Rh(100): cyclo[CH2CH2CH2CH2CH2CH2CH2CH2]* → cyclo[CH2CH2CH2CH2CH2CH2CH2CH]* + H* by harmonic transition-state theory on rev-vdW-DF2 (remark: this method missed its lab check on barriers) → log10 of the forward rate constant in s⁻¹ at 200 °C 9.6, log10 of the forward rate constant in s⁻¹ at 300 °C 10.1, log10 of the forward rate constant in s⁻¹ at 400 °C 10.6, lg(k_rev/s⁻¹) at 300 °C, site-normalised, unit coverages 8.8, common logarithm of the reaction probability per molecule striking the surface from the gas at 300 °C 0.0
ZrCl4* + AlI2* → AlClI2* + ZrCl3* on the Al-terminated (110) surface of D0₂₃ ZrAl3 by harmonic transition-state theory on r2SCAN+rVV10//rev-vdW-DF2 (remark: the same calculation in rev-vdW-DF2 missed its lab check on barriers; close to its periodic image, so may depend on the cell's size) → log10 of the forward rate constant in s⁻¹ at 200 °C, per site at unit coverages 0.4, log10 of the forward rate constant in s⁻¹ at 300 °C, per site at unit coverages 2.7, log10 of the forward rate constant in s⁻¹ at 400 °C, per site at unit coverages 4.3, lg(k_rev/s⁻¹) at 300 °C, site-normalised, unit coverages 7.5
step MoO2Cl2* + Al* → MoO2Cl* + AlCl* on Mo(110) with a preadsorbed Al coverage of 14.3 nm⁻², slab area 1.12 × 10⁻¹⁴ cm² per cell by harmonic transition-state theory on rev-vdW-DF2 (remark: this method missed its lab check on clean surfaces' barriers; it may split as it lands; the barrier may be too low, as DFT didn't follow the whole path; may be too fast, as any rise to the separated fragments isn't counted) → log10 of the forward rate constant in s⁻¹ at 200 °C, per site at unit coverages 7.2, log10 of the forward rate constant in s⁻¹ at 300 °C, per site at unit coverages 8.2, log10 of the forward rate constant in s⁻¹ at 400 °C, per site at unit coverages 8.9
reaction Al(Me-amd)I2* → Al(Me-amd)I* + I* on Al/Cu-terminated θ-CuAl2(101), Me-amd: N,N'-dimethylacetamidinate by harmonic transition-state theory on RPBE//rev-vdW-DF2 (remark: the saddle has no imaginary mode on a rigid slab) → log10 of the forward rate constant in s⁻¹ at 200 °C 12.1, log10 of the forward rate constant in s⁻¹ at 300 °C 12.2, log10 of the forward rate constant in s⁻¹ at 400 °C 12.3, lg(k_rev/s⁻¹) at 300 °C, site-normalised, unit coverages 9.2, common logarithm of the reaction probability per molecule striking the surface from the gas at 300 °C -7.3
the reaction N2O* → NO* + N* on Ru(0001) precovered with 1.9 chd per nm², 1.59 nm² cell, chd: 1,3-cyclohexadiene by harmonic transition-state theory on r2SCAN+rVV10//rev-vdW-DF2 (remark: the same calculation in rev-vdW-DF2 missed its lab check on clean surfaces' barriers) → log10 of the forward rate constant in s⁻¹ at 200 °C 9.8, log10 of the forward rate constant in s⁻¹ at 300 °C 10.3, log10 of the forward rate constant in s⁻¹ at 400 °C 10.7, lg(k_rev/s⁻¹) at 300 °C, site-normalised, unit coverages -6.0, log₁₀ of the reaction probability per gas-surface collision at 300 °C, without blocking by the layer 0.0
elementary step CH3CH2I* → C2H5* + I* on Ir(111) precovered with 1.9 cyclopentadienyl groups per nm², slab area 1.61 × 10⁻¹⁴ cm² per cell by harmonic transition-state theory on optB88-vdW//rev-vdW-DF2 (remark: the same calculation in rev-vdW-DF2 missed its lab check on clean surfaces' barriers; the layer has a lower arrangement that the search missed; further bonds break past the saddle) → log10 of the forward rate constant in s⁻¹ at 200 °C 10.0, log10 of the forward rate constant in s⁻¹ at 300 °C 10.5, log10 of the forward rate constant in s⁻¹ at 400 °C 10.9, lg(k_rev/s⁻¹) at 300 °C, site-normalised, unit coverages -0.5
reaction Ni(iPr-amd)2* + H* → Ni(iPr-amd)* + HiPr-amd* on Al-terminated NiAl(100), HiPr-amd: N,N'-diisopropylacetamidine, iPr-amd: N,N'-diisopropylacetamidinate by harmonic transition-state theory on r2SCAN+rVV10//rev-vdW-DF2 (remark: the same calculation in rev-vdW-DF2 missed its lab check on barriers; an adsorbed state has a lower form, perhaps behind a barrier; the path may rise further; a lower minimum lies just before the saddle; only an estimate, as no saddle converged) → log10 of the forward rate constant in s⁻¹ at 200 °C, per site at unit coverages 13.0, log10 of the forward rate constant in s⁻¹ at 300 °C, per site at unit coverages 13.1, log10 of the forward rate constant in s⁻¹ at 400 °C, per site at unit coverages 13.1
the reaction SiH2I2* → SiHI2* + H* on Co/Si-terminated CoSi(100) precovered with 13.7 Si per nm², 1.17 nm² cell by harmonic transition-state theory on rev-vdW-DF2 (remark: this method missed its lab check on clean surfaces' barriers) → log10 of the forward rate constant in s⁻¹ at 200 °C 9.5, log10 of the forward rate constant in s⁻¹ at 300 °C 10.1, log10 of the forward rate constant in s⁻¹ at 400 °C 10.4, lg(k_rev/s⁻¹) at 300 °C, site-normalised, unit coverages 1.5, common logarithm of the reaction probability per molecule striking the surface from the gas at 300 °C -1.7
the reaction CH2CCH* → CHCCH* + H* on Mo/Si-terminated tetragonal MoSi2(110) by harmonic transition-state theory on r2SCAN+rVV10//rev-vdW-DF2 (remark: the same calculation in rev-vdW-DF2 missed its lab check on barriers) → log10 of the forward rate constant in s⁻¹ at 200 °C 4.8, log10 of the forward rate constant in s⁻¹ at 300 °C 6.2, log10 of the forward rate constant in s⁻¹ at 400 °C 7.2, lg(k_rev/s⁻¹) at 300 °C, site-normalised, unit coverages 7.6
Langmuir-Hinshelwood step O* + C5H5* → OH* + cyclo[CCHCHCHCH]* on the (111) facet of Cu by harmonic transition-state theory on optB88-vdW//rev-vdW-DF2 (remark: the same calculation in rev-vdW-DF2 missed its lab check on barriers) → log10 of the forward rate constant in s⁻¹ at 200 °C, per site at unit coverages 1.6, log10 of the forward rate constant in s⁻¹ at 300 °C, per site at unit coverages 3.5, log10 of the forward rate constant in s⁻¹ at 400 °C, per site at unit coverages 4.9, lg(k_rev/s⁻¹) at 300 °C, site-normalised, unit coverages 8.8
decomposition of surface-bound SiH3Cl to surface-bound SiH3 and Cl on Si-terminated CoSi2(111) bearing an EtCp precoverage of 3.4 per nm², slab area 1.49 × 10⁻¹⁴ cm² per cell by harmonic transition-state theory on r2SCAN+rVV10//rev-vdW-DF2 (remark: the same calculation in rev-vdW-DF2 missed its lab check on clean surfaces' barriers; the layer has a lower arrangement that the search missed; no saddle, and the path may rise further) → log10 of the forward rate constant in s⁻¹ at 200 °C -10.2, log10 of the forward rate constant in s⁻¹ at 300 °C -6.2, log10 of the forward rate constant in s⁻¹ at 400 °C -3.4, log₁₀ of the reaction probability per gas-surface collision at 300 °C, without blocking by the layer -19.0
reaction Al(C2H5)(Cp)* → Al(C2H5)* + (Cp)* on Al-terminated Ni2Al3(10-11) by harmonic transition-state theory on RPBE//rev-vdW-DF2 (remark: an adsorbate's ring lies on the surface, and has nearly left its metal; the saddle has no imaginary mode on a rigid slab) → log10 of the forward rate constant in s⁻¹ at 200 °C 12.8, log10 of the forward rate constant in s⁻¹ at 300 °C 12.8, log10 of the forward rate constant in s⁻¹ at 400 °C 12.8